When the (100) surface of GaLiO<sub>2</sub> in Pna2<sub>1</sub> (5.4 Å film) is calculated with PBEsol, the surface energy σ is 1.04 J m⁻².
We ran non-SCC DFTB+LJ (tight binding) on the (11-20) surface of w-BN in P63mc (3.8 Å film) and found that its surface energy σ is 1.68 J m⁻².
Experimentally, Ni (Fm-3m) has a mean surface energy of 2.28 J/m² (crystal-vapor). When the (0001) surface of hcp Ni in P63/mmc (16.1 Å film) is calculated with ADP (force field), the surface energy σ is 1.92 J m⁻².
When the (11-20) surface of HgMgSeTe in R3m (8.9 Å film) is calculated with r2SCAN (remark: doubtful: it includes the strain energy of another functional's geometry), the surface energy σ is 0.26 J m⁻².
We ran PBE on the (111) surface of cuprite (Cu<sub>2</sub>O) (9.8 Å film) (remark: doubtful: it includes the strain energy of another functional's geometry) and found that its surface energy σ is 0.68 J m⁻².
When the (11-20) surface of Cu2GaBi in P-6m2 (6.1 Å film) is calculated with SevenNet-l3i5 (machine-learned potential), the surface energy σ is 0.55 J m⁻².
We ran PW91 on the (11-20) surface of CGe<sub>4</sub>Si<sub>3</sub> in P3m1 (7.6 Å film) (remark: doubtful: it includes the strain energy of another functional's geometry) and found that its surface energy σ is 0.76 J m⁻².
When the (10-10) surface of 4H-ZnS in P63mc (13.3 Å film) is calculated with PBEsol+D3 (remark: doubtful: it includes the strain energy of another functional's geometry), the surface energy σ is 0.91 J m⁻².
When the (100) surface of PbSbO2Br in I4mm (5.9 Å film) is calculated with PBE, the surface energy σ is 0.37 J m⁻².
When the (11-20) surface of Y2Ni2BiSb in R3m (8.9 Å film) is calculated with LDA (remark: doubtful: it includes the strain energy of another functional's geometry), the surface energy σ is 1.58 J m⁻².
When the (100) surface of Mo4Re in C2/m (19.1 Å film) is calculated with PBE (remark: doubtful: it includes the strain energy of another functional's geometry), the surface energy σ is 2.97 J m⁻².
When the (100) surface of HfSi<sub>2</sub>Ti in Pmn2<sub>1</sub> (5.6 Å film) is calculated with PET-OMat-S (machine-learned potential), the surface energy σ is 1.82 J m⁻².
When the (101) surface of Co2B in I4/mcm (6.5 Å film) is calculated with LDA (remark: doubtful: it includes the strain energy of another functional's geometry), the surface energy σ is 3.62 J m⁻².
We ran PBE on the (100) surface of HfO<sub>4</sub>Zr in Cmmm (10.2 Å film) and found that its surface energy σ is 1.14 J m⁻².
We ran PBE on the (110) surface of Al<sub>4</sub>CuPt in Cmme (4.5 Å film) and found that its surface energy σ is 1.10 J m⁻².
We ran r2SCAN on a (11-20) slab of NiPd2IrSi2 in P3m1, no. 156 (5.9-Å-thick slab) (remark: doubtful: it includes the strain energy of another functional's geometry) and found that its surface energy σ is 1.81 J m⁻².